{"formula": "indium chromium fluoride In₂CrF₆", "sg": "P1̄", "xc": "r²SCAN+U", "In-projected mean phonon frequency [cm⁻¹]": 140, "Cr-projected mean phonon frequency [cm⁻¹]": 230, "F-projected mean phonon frequency [cm⁻¹]": 270}
{"formula": "lead palladium oxide PbPdO₂", "sg": "Imma", "xc": "DFT (r2SCAN)", "average phonon frequency [cm⁻¹]": 284, "Θ_D from the first moment of the phonon DOS [K]": 544, "widest gap in the phonon density of states [cm⁻¹]": 0, "zero-point energy [meV per atom]": 52.8, "specific heat at constant volume at 298 K [kJ/(kg K)]": 0.238}
{"formula": "MgCr2S4", "sg": "Fd-3m", "xc": "DFT (r2SCAN)", "Mg-projected mean phonon frequency [cm⁻¹]": 265, "Cr-projected mean phonon frequency [cm⁻¹]": 236, "S-projected mean phonon frequency [cm⁻¹]": 266}
{"formula": "MgSO4·H2O", "sg": "C2/c", "xc": "DFT (r2SCAN)", "Mg-projected mean phonon frequency [cm⁻¹]": 319, "H-projected mean phonon frequency [cm⁻¹]": 1706, "S-projected mean phonon frequency [cm⁻¹]": 699, "O-projected mean phonon frequency [cm⁻¹]": 509}
{"formula": "Mg₂SiO₄", "sg": "Cmc2₁", "xc": "DFT (r2SCAN)", "Mg-projected mean phonon frequency [cm⁻¹]": 338, "Si-projected mean phonon frequency [cm⁻¹]": 481, "O-projected mean phonon frequency [cm⁻¹]": 516}
{"formula": "barium palladium phosphide BaPd₂P₂", "sg": "P4/mmm", "xc": "DFT (r2SCAN)", "Ba-projected mean phonon frequency [cm⁻¹]": 79, "Pd-projected mean phonon frequency [cm⁻¹]": 108, "P-projected mean phonon frequency [cm⁻¹]": 247}
{"formula": "copper mercury indium sulfide CuHg₂InS₄", "sg": "Pmn2₁", "xc": "DFT (r2SCAN)", "Cu-projected mean phonon frequency [cm⁻¹]": 113, "Hg-projected mean phonon frequency [cm⁻¹]": 57, "In-projected mean phonon frequency [cm⁻¹]": 121, "S-projected mean phonon frequency [cm⁻¹]": 247}
{"formula": "calcium iridium phosphide CaIr₂P₂", "sg": "P3₂21", "xc": "DFT (r2SCAN)", "Ca-projected mean phonon frequency [cm⁻¹]": 162, "Ir-projected mean phonon frequency [cm⁻¹]": 136, "P-projected mean phonon frequency [cm⁻¹]": 367}
{"formula": "MgV2O2F8", "sg": "C2/m", "xc": "r²SCAN+rVV10", "Mg-projected mean phonon frequency [cm⁻¹]": 332, "V-projected mean phonon frequency [cm⁻¹]": 397, "O-projected mean phonon frequency [cm⁻¹]": 445, "F-projected mean phonon frequency [cm⁻¹]": 325}
{"formula": "zircon-type DyVO₄", "xc": "DFT (r2SCAN)", "Dy-projected mean phonon frequency [cm⁻¹]": 135, "V-projected mean phonon frequency [cm⁻¹]": 434, "O-projected mean phonon frequency [cm⁻¹]": 436}
{"formula": "Ba₃B₂S₆", "sg": "C2/c", "xc": "r²SCAN+rVV10", "Ba-projected mean phonon frequency [cm⁻¹]": 87, "B-projected mean phonon frequency [cm⁻¹]": 623, "S-projected mean phonon frequency [cm⁻¹]": 233}
{"formula": "K₃GdSi₂O₇", "sg": "P6₃/mcm", "xc": "DFT (r2SCAN)", "K-projected mean phonon frequency [cm⁻¹]": 123, "Gd-projected mean phonon frequency [cm⁻¹]": 146, "Si-projected mean phonon frequency [cm⁻¹]": 593, "O-projected mean phonon frequency [cm⁻¹]": 445}
{"formula": "Pb₂As₃O₆Br", "sg": "P2₁/m", "xc": "DFT (r2SCAN)", "Pb-projected mean phonon frequency [cm⁻¹]": 72, "As-projected mean phonon frequency [cm⁻¹]": 227, "O-projected mean phonon frequency [cm⁻¹]": 411, "Br-projected mean phonon frequency [cm⁻¹]": 67}
{"formula": "high-pressure UO₃", "xc": "DFT (r2SCAN)", "U-projected mean phonon frequency [cm⁻¹]": 149, "O-projected mean phonon frequency [cm⁻¹]": 388}
{"formula": "monoclinic InPO₄·2H₂O", "xc": "DFT (r2SCAN)", "In-projected mean phonon frequency [cm⁻¹]": 168, "H-projected mean phonon frequency [cm⁻¹]": 1673, "P-projected mean phonon frequency [cm⁻¹]": 640, "O-projected mean phonon frequency [cm⁻¹]": 479}
{"formula": "alpha-Ge₃N₄", "xc": "DFT (r2SCAN)", "Ge-projected mean phonon frequency [cm⁻¹]": 288, "N-projected mean phonon frequency [cm⁻¹]": 618}
{"formula": "rubidium potassium iron oxide Rb₄K₂Fe₂O₅", "sg": "C2/m", "xc": "r²SCAN+U", "Rb-projected mean phonon frequency [cm⁻¹]": 80, "K-projected mean phonon frequency [cm⁻¹]": 144, "Fe-projected mean phonon frequency [cm⁻¹]": 219, "O-projected mean phonon frequency [cm⁻¹]": 301}
{"formula": "Mo-Zn compound MoZn₆", "sg": "Fm3̄m", "xc": "DFT (r2SCAN)", "Mo-projected mean phonon frequency [cm⁻¹]": 201, "Zn-projected mean phonon frequency [cm⁻¹]": 139}
{"formula": "C15 ZrZn₂", "xc": "DFT (r2SCAN)", "Zr-projected mean phonon frequency [cm⁻¹]": 147, "Zn-projected mean phonon frequency [cm⁻¹]": 153}
{"formula": "bismuth selenide Bi₂Se₃", "sg": "P2₁/m", "xc": "r²SCAN+rVV10", "Bi-projected mean phonon frequency [cm⁻¹]": 74, "Se-projected mean phonon frequency [cm⁻¹]": 120}
{"formula": "Ca₅Ge₂P₆", "sg": "Pbam", "xc": "DFT (r2SCAN)", "average phonon frequency [cm⁻¹]": 203, "Θ_D from the first moment of the phonon DOS [K]": 390, "widest gap in the phonon density of states [cm⁻¹]": 0, "zero-point energy [meV per atom]": 37.8, "specific heat at constant volume at 298 K [kJ/(kg K)]": 0.558}
{"formula": "LaSnSbO6", "sg": "P312", "xc": "DFT (r2SCAN)", "La-projected mean phonon frequency [cm⁻¹]": 119, "Sn-projected mean phonon frequency [cm⁻¹]": 214, "Sb-projected mean phonon frequency [cm⁻¹]": 241, "O-projected mean phonon frequency [cm⁻¹]": 442}
{"formula": "TlSe-type KInS₂", "sg": "I4/mcm", "xc": "DFT (r2SCAN)", "K-projected mean phonon frequency [cm⁻¹]": 109, "In-projected mean phonon frequency [cm⁻¹]": 126, "S-projected mean phonon frequency [cm⁻¹]": 220}
{"formula": "strontium sulfide SrS₃", "sg": "P4̄2₁m", "xc": "DFT (r2SCAN)", "Sr-projected mean phonon frequency [cm⁻¹]": 95, "S-projected mean phonon frequency [cm⁻¹]": 230}